Calculated properties

| Formula | Symmetry | System | Functional | Remark | Result |
|---|---|---|---|---|---|
| CaAuIn2 | Cmcm | (010) surface, 10.8 Å film | HISS+SOC | - | work function φ 3.27 eV |
| Ba4Mg2RhCu | P-6m2 | neutral Rh-on-Mg antisite (next to 3 Rh), 32-atom cell, from the pure elements | WC | doubtful: it includes the strain energy of another functional's geometry | formation energy E$_{f}$ 0.47 eV |
| PuSb$_{2}$ (plutonium diantimonide) | Cmce, no. 64 | (110) surface plane, slab thickness = 8.6 Å | PBEsol+SOC | - | surface energy per unit area 0.71 J/m^2 |
| ZrSn$_{2}$S$_{5}$Se | Cm, no. 8 | - | DFT-r2SCAN | doubtful | electron effective mass m* 0.98 m₀ |
| BaIn3Bi | I4mm | - | DFT-PBEsol | - | E$_{f}$ -0.34 eV/atom |
| FeZrBr6 | C2/m | - | DFT (LDA) | - | highest spin moment of any atom 3.333 Bohr magnetons |
| Sc$_{2}$Ti$_{2}$Sn$_{2}$N | I4/mmm, no. 139 | (001) surface plane, slab thickness = 14.7 Å | DFT-HSE06 | doubtful: it includes the strain energy of another functional's geometry | surface energy per unit area 0.74 J/m^2 |
| Mo$_{3}$InS$_{3}$ | P6$_{3}$/m, no. 176 | (0001) surface plane, slab thickness = 8.8 Å | r²SCAN+SOC | doubtful: it includes the strain energy of another functional's geometry | surface energy per unit area 0.96 J/m^2 |
| molybdenum(VI) oxide-II | - | Si dopant on an O site (site 3 of 3), 1 out of 24 | BEEF-vdW | doubtful | cell spin magnetic moment 0.444 Bohr magnetons; highest spin moment of any atom 0.102 Bohr magnetons |
| BeAs$_{2}$ | C2/c, no. 15 | P dopant on an As site (site 2 of 5), 1 out of 16 | DFT (LDA) | doubtful: it includes the strain energy of another functional's geometry | ΔE$_{sub}$ -0.16 eV |
| Fe$_{3}$Al$_{2}$Si$_{3}$ | P$\bar{1}$, no. 2 | - | MS2 | doubtful: it includes the strain energy of another functional's geometry | E$_{f}$ -0.36 eV/atom |
| BiSeBr | P63mc | sheet, 1 layer | PBEsol+D3(BJ) | doubtful | VBM depth below vacuum 6.30 eV |